Computed values

Zn_Ni in NiSi(010) (Ni/Si-terminated, site depth 3.3 Å), lattice parameters b < a < c / rev-vdW-DF2 / height of Zn above the clean surface's top atoms -3.25 Å / displacement of Zn from the lattice site 0.11 Å / distance from Zn to the nearest Si 2.39 Å / distance from Zn to the nearest Ni 2.60 Å / Bader charge of Zn 0.08 e / largest displacement of a host atom 0.20 Å
clean TiN(100) surface, reaction [C5H4N]* + Ru(chd)(CO)3 → [C5H4N]Ru(chd)(CO)2* + CO (Ru(chd)(CO)3 = tricarbonyl(1,3-cyclohexadiene)ruthenium) at a full inhibitor layer of pyridine (bound by pyridine → C5H4N* + ½ H2; 4.5 per nm²), less one molecule per cell,, supercell area 1.78 nm², p_gas = 10 Pa / transition-state theory on optB88-vdW//r²SCAN+rVV10 (remark: not checked against measurements; a by-product's leaving isn't counted; a spectator ligand has slipped on or left its metal; from a constrained structure, not a true saddle; other bonds change too; with estimated vibrations) / log10 of the net rate per site in s⁻¹, ignoring competing reactions (150 °C) -25.5 / log10 of the net rate per site in s⁻¹, ignoring competing reactions (250 °C) -21.2 / log10 of the net rate per site in s⁻¹, ignoring competing reactions (350 °C) -18.2
clean AlN(10-10) surface, surface Al atom (bonded to 3 N, and to N of the adsorbate; level with the adsorbate-free surface's top heavy atom; one of 3 alike) beside the adsorbed product of the step Hf(NMe2)4 → Hf(NMe2)3* + NMe2*, surface coverage 1.08 nm⁻² / PBEsol ΔSCF on r²SCAN+rVV10 geometries (remark: its lab check passed, but had no case like this; the product may have lower forms) / core-level Al 2p3/2 binding-energy shift (relative to the substrate's own line) 0.36 eV
clean Si(001)-2×1, reaction H2O(g) → OH* + H* (dissociative adsorption) at the two atoms of one dimer (bare Si and bare Si), 2.36 nm² cell / HSE06-D3(BJ)//r²SCAN+rVV10 (remark: r2SCAN+rVV10 missed its lab check on barriers) / activation barrier (from the adsorbed state) 0.46 eV / transition-state energy (relative to the separated reactants) -0.43 eV / reverse barrier 2.09 eV